| crystal | space group | system | functional | ab-plane ρ × λ [10⁻¹⁶ Ω m²] | ρλ figure of merit for c-axis transport [10⁻¹⁶ Ω m²] |
|---|---|---|---|---|---|
| TiW₂ | I4/mmm, tetragonal | - | GGA-PBEsol | 5.401 | 11.95 |
| δ′-niobium nitride | P6₃/mmc, hexagonal | under 5 GPa | GGA-PBE | 25.06 | 16.75 |